DFT results

formula & space group & theory & result \\
\hline
monoclinic Sc2Zr3N4 & C2/m, monoclinic & DFT-r2SCAN & density 5.85 g/cm^3; energy above the lowest-energy combination of other phases 48 meV per atom; cohesive energy (E_coh) 6.76 eV per atom; electronic density of states at the Fermi level N(EF) 0.27 per eV per atom \\
orthorhombic La3Co2TlSn6 & Cmmm, orthorhombic & r2SCAN+rVV10 & density 8.17 g/cm^3; energy above the lowest-energy combination of other phases 13 meV per atom; cohesive energy (E_coh) 4.35 eV per atom; electronic density of states at the Fermi level N(EF) 0.51 per eV per atom \\
cubic AgAl2 & Fm-3m, cubic & DFT-r2SCAN & density 4.87 g/cm^3; energy above the lowest-energy combination of other phases 26 meV per atom; cohesive energy (E_coh) 3.36 eV per atom; electronic density of states at the Fermi level N(EF) 0.28 per eV per atom \\
Sr5Ca3Si4 & Pm & DFT-r2SCAN & density 2.99 g/cm^3; energy above the lowest-energy combination of other phases 4 meV per atom; cohesive energy (E_coh) 3.35 eV per atom \\
cubic Co21Ge2B6 & Fm-3m, cubic & DFT-r2SCAN & density 8.59 g/cm^3; energy above the lowest-energy combination of other phases 27 meV per atom; cohesive energy (E_coh) 5.08 eV per atom; electronic density of states at the Fermi level N(EF) 0.78 per eV per atom \\
monoclinic Ca12Fe3InAl4Zr8Si4O48 & C2, monoclinic & r2SCAN+U & density 4.14 g/cm^3; energy above the lowest-energy combination of other phases 4 meV per atom \\
Mg2TiIr5B2 & P4/mbm & DFT-r2SCAN & density 13.61 g/cm^3; energy above the lowest-energy combination of other phases 8 meV per atom; cohesive energy (E_coh) 6.25 eV per atom; electronic density of states at the Fermi level N(EF) 0.21 per eV per atom \\
tetragonal LaY4Ag5 & P4/mmm, tetragonal & DFT-r2SCAN & density 6.99 g/cm^3; energy above the lowest-energy combination of other phases 3 meV per atom; cohesive energy (E_coh) 3.79 eV per atom; electronic density of states at the Fermi level N(EF) 0.62 per eV per atom \\